Computed values

Within r²SCAN, CoGaB (#15) is found to have a volume of 11 Å³/atom.